DFT results

Within SevenNet-l3i5 (machine-learned potential), In6CuAg (No. 12) (remark: without LO-TO splitting) is found to have a highest zone-center phonon frequency of 162 cm-1. A neutral Ga vacancy (V_Ga) in a sheet of ordered In0.5Ga0.5S (36-atom supercell) was studied in r²SCAN (remark: doubtful), where its work function equals 6.42 eV. Within GGA-PBEsol, the (1 1 0) face of Heusler Ni2MnGe (slab thickness = 8.1 Å) is found to have a work function of 4.65 eV. The (110) surface of LiPd2Cu (Fm-3m) (6.4 Å film) was studied in GGA-PBE, where its work function equals 4.53 eV. ZnCdMgO3 (No. 12) was studied in PBEsol+D3 (remark: doubtful: it includes the strain energy of another functional's geometry), where its formation energy equals -1.72 eV/atom. Within GGA-PBE, the (0 1 0) face of Al2In3As4Sb (No. 8) (slab thickness = 6.4 Å) (remark: doubtful: it includes the strain energy of another functional's geometry) is found to have a surface energy of 0.52 J/m2. Within GGA-PBE, the (1 1 0) face of ordered Hf0.5Ti0.5O2 (No. 141) (slab thickness = 4.8 Å) is found to have a surface energy of 0.88 J/m2. Within MACE-MPA-0 (machine-learned potential), a neutral Pd vacancy (V_Pd) in a sheet of PdS2 (palladium disulfide) (24-atom host supercell, S-rich regime) is found to have a formation energy of 1.16 eV.